clean W(110) surface, one impact of a neutral 25 eV H atom, normal impact, in-plane distance from the aim point 0.87 Å for outermost-layer W and 0.84 Å for W at depth 2.1 Å, sample at 0 K, depths referenced to the topmost host atom, negative outward
functional: r2SCAN molecular dynamics
remark: one trajectory, not a mean; leaves out the loss to the electrons, which may be larger
depth coordinate of the projectile at time 0.1 fs: -2.71 Å
depth coordinate of the projectile at time 1 fs: -2.08 Å
depth coordinate of the projectile at time 1.9 fs: -1.45 Å
depth coordinate of the projectile at time 2.8 fs: -0.82 Å
depth coordinate of the projectile at time 3.8 fs: -0.24 Å
depth coordinate of the projectile at time 4.7 fs: 0.22 Å

clean (1̄11) surface of monoclinic HfO₂, one impact of a neutral 50 eV Ne atom, incidence along the surface normal, impact parameter 0.80 Å with respect to O at 1.2 Å depth and 1.59 Å with respect to Hf at 1.2 Å depth, surface temperature 0 K, depth counted downward from the top host atom
functional: r2SCAN molecular dynamics
remark: one trajectory, not a mean
depth coordinate of the projectile at time 16.7 fs: 0.77 Å
depth coordinate of the projectile at time 22.2 fs: 1.34 Å
depth coordinate of the projectile at time 93.9 fs: 2.93 Å
depth coordinate of the projectile at time 212.1 fs: 2.67 Å
depth coordinate of the projectile at time 327.9 fs: 3.06 Å
depth coordinate of the projectile at time 513.9 fs: 2.67 Å

initially adsorbate-free p(2×2) asymmetric-dimer Si(100) slab with F added at an areal density of 13.5 nm⁻², one impact of a neutral 25 eV Ne atom, θi = 0°, aimed at a spot 0.1 Å from the highest-lying Si atom, trajectory line 1.30 Å from F lying 0.8 Å above the top and 1.50 Å from F lying 0.6 Å above the top, T = 0 K, depth counted down from the host's highest atom, negative above it
functional: r2SCAN molecular dynamics
remark: one trajectory, not a mean
depth coordinate of the projectile at time 0.8 fs: -3.30 Å
depth coordinate of the projectile at time 5 fs: -2.65 Å
depth coordinate of the projectile at time 9.3 fs: -2.00 Å
depth coordinate of the projectile at time 14.1 fs: -1.37 Å
depth coordinate of the projectile at time 17.6 fs: -1.09 Å
depth coordinate of the projectile at time 24.9 fs: -1.21 Å

amorphous SiO2 with 2.1 OSiMe3 and 2.1 OH per nm², one impact of a neutral 50 eV Ar atom, incident along the normal, on a line that passes 1.65 Å from H 1.5 Å above the top and 0.92 Å from O 1.2 Å below the top, slab at 0 K, at the moment of the greatest force on the projectile
functional: r2SCAN molecular dynamics
remark: the slab is thin for this impact; one trajectory, not a mean; a learned potential made the glass
projectile position along the inward surface normal, with the highest host atom as zero: 0.37 Å

bare Ge(100), with buckled dimers (p(2×2)), one impact of a neutral 15 eV Ar atom, incident along the normal, aimed at a point 0.1 Å from the highest Ge atom, on a line that passes 0.10 Å from Ge at the top and 1.87 Å from Ge 1.6 Å below the top, slab at 0 K, depths below the host's highest atom, negative above it
functional: r2SCAN molecular dynamics
remark: the slab is thin for this impact; one trajectory, not a mean
depth coordinate of the projectile at time 76.1 fs: -2.04 Å

β polymorph of Si₃N₄ with 6.0 OH and 6.0 NH per nm² on its (0001) facet, one impact of a neutral 25 eV Ar atom, normal incidence, aimed 0.1 Å from the highest Si atom, on a line passing 0.96 Å from O 1.2 Å above the top and 1.84 Å from H 1.1 Å above the top, slab at 0 K, depth measured below the host's highest atom, negative above it
functional: r2SCAN molecular dynamics
remark: one trajectory, not a mean
depth coordinate of the projectile at time 38.8 fs: -1.28 Å
depth coordinate of the projectile at time 61.3 fs: -1.44 Å
depth coordinate of the projectile at time 79.3 fs: -2.04 Å
depth coordinate of the projectile at time 94.2 fs: -2.65 Å
depth coordinate of the projectile at time 107.4 fs: -3.23 Å
depth coordinate of the projectile at time 120.9 fs: -3.85 Å

restructured form of amorphous Al₂O₃ with F, one impact of a neutral 25 eV Ar atom, normal incidence, impact parameters 1.32 Å to F (0.7 Å above the surface) and 1.45 Å to Al (0.5 Å below), slab at 0 K, depth measured from the topmost host atom, positive inward
functional: r2SCAN molecular dynamics
remark: one trajectory, not a mean; a learned potential made the glass
depth coordinate of the projectile at time 1.2 fs: -3.64 Å
depth coordinate of the projectile at time 7.1 fs: -2.99 Å
depth coordinate of the projectile at time 13 fs: -2.35 Å
depth coordinate of the projectile at time 19 fs: -1.72 Å
depth coordinate of the projectile at time 25.5 fs: -1.13 Å
depth coordinate of the projectile at time 32.5 fs: -0.56 Å

bare Cu(111), one impact of a neutral 25 eV Ne atom, incident along the normal, on a line that passes 0.71 Å from Cu at the top and 1.90 Å from Cu at the top, slab at 0 K, depths below the host's highest atom, negative above it
functional: r2SCAN molecular dynamics
remark: the pseudopotentials make the closest collision's repulsion too low; one trajectory, not a mean
depth coordinate of the projectile at time 0.8 fs: -3.42 Å
depth coordinate of the projectile at time 5 fs: -2.77 Å
depth coordinate of the projectile at time 9.3 fs: -2.12 Å
depth coordinate of the projectile at time 13.6 fs: -1.47 Å
depth coordinate of the projectile at time 18.7 fs: -0.86 Å
depth coordinate of the projectile at time 19.9 fs: -0.79 Å